Q: What does hybrid DFT (HSE06) give for the (001) surface of RbGd2CuS4 [Cmcm] (ending in RbCuS over S, from the bulk band edges)?
A: The CBM depth below vacuum is 2.72 eV.

Q: What does r2SCAN on a learned potential's paths give for Cu diffusion via vacancies in famatinite Cu3SbS4 [#121] (path: the easiest that leads in all three directions)?
A: The migration barrier Em for 3D percolation is 0.97 eV.

Q: What does hybrid DFT (HSE06) give for the (Al_{Si} + C_{Si}) complex in beta-Si3N4 (remark: shallow levels aren't counted)?
A: The lowest stable charge state is -3 e.

Q: What does r2SCAN+rVV10 give for the Ba2MnPd3Sb4 (100) surface [#115] (terminated by BaPd2Sb2 over BaMnPdSb2)?
A: The work function Φ is 3.86 eV.

Q: What does CCSD(T) embedded in RPA+ give for migration of the Ge interstitial in 4H-SiC (+2 charge state) (remark: this method missed its lab check)?
A: The migration energy within the (0 0 1) plane is 2.05 eV.

Task: estimate the HSE06 on a learned potential's paths result for migration of the O interstitial in La3YO6 [#148] (ion charge: -2, path: the easiest).
Answer: migration barrier 1.16 eV

Q: What does DFT (r2SCAN) give for the neutral Vac_{Rh} defect in Hf6Rh7Al16 [#225] (site 4a at 0 0 0, Rh-rich)?
A: The formation energy is 2.93 eV.

Task: estimate the hybrid DFT (HSE06) result for Zn on Ga's site next to interstitial Li in wurtzite GaN [P63mc].
Answer: Eb for Zn_{Ga}[−] + Li_{i}[+] -> (Zn_{Ga}-Li_{i})[0] (positive means attraction) 0.74 eV

Task: estimate the r2SCAN with HSE06 band edges result for Li vacancy in Li3SbO4 [P2/c] (site 2f at 0.5 0.89 0.25, in the growth that favours it most) (remark: further charges may be stable).
Answer: E_f(q = 0, EF = E_VBM) 1.88 eV and E_f(q = -1, EF = E_VBM) 3.55 eV

Task: estimate the DFT (r2SCAN) result for Ba2LaCu2CoO7 [#47].
Answer: enthalpy of formation -2.12 eV per atom

Task: estimate the DFT (r2SCAN) result for the (Mg_{In} + Mg_{In}) complex in bixbyite In2O3.
Answer: Eb for Mg_{In}[0] + Mg_{In}[0] -> (Mg_{In}-Mg_{In})[0] (positive means attraction) 0.82 eV and Eb for Mg_{In}[−] + Mg_{In}[−] -> (Mg_{In}-Mg_{In})[2−] (positive means attraction) -0.45 eV

Task: estimate the hybrid DFT (HSE06) result for Si on Al's site next to a vacancy of Al in α-Al2O3 [R-3c] (remark: Si_Al–v_Al(+2) can rearrange into a lower defect; the host may rearrange around Si_Al–v_Al(+2); Si_Al–v_Al can rearrange into a lower defect; the host may rearrange around v_Al(+1); v_Al can rearrange into a lower defect).
Answer: Eb for Si_{Al}[+] + Vac_{Al}[+] -> (Si_{Al}-Vac_{Al})[2+] (positive means attraction) 0.10 eV